Calculated properties

Formula & Theory & Remark & Result \\
\hline
a-SiZrLaON (26.5 at.% Si, 7.6 at.% Zr, 6 at.% La, 24.5 at.% O and 35.3 at.% N) & r2SCAN+rVV10 & a learned potential made the glass & density 4.077 g cm⁻³; modulus of elasticity in tension 131 GPa; average cation CN 4.80; average bond length 2.005 angstrom; ΔE_form -2.05 eV atom⁻¹ \\
a-Si0.506N0.494:H (15 at.% H, 2.571 g/cm3) & r2SCAN with HSE06's shift & a learned potential made the glass; this method failed a lab check: refractive index & refractive index at 633 nm 2.224 \\
amorphous hafnium yttrium oxide (Y/(Hf+Y) = 0.27) & r²SCAN & a learned potential made the glass & static dielectric constant ε0 18.8 \\
amorphous As40S49.8Se10.2 & a learned potential & - & density 3.202 g cm⁻³; atom density 35.72 atoms/nm³; mean coordination number (MCN) 2.404 \\